Computed values

* Br8 Cs1 Np1 Tl2 [P2/m, No. 10]: r2SCAN+rVV10 V/N 36.6 A^3/atom
* Mg1 Sc2 Y1 [P4/mmm, No. 123]: r2SCAN meta-GGA Y 4d projected DOS at the Fermi level (states/eV per Y atom) 0.83, Sc 3d projected DOS at the Fermi level (states/eV per Sc atom) 0.76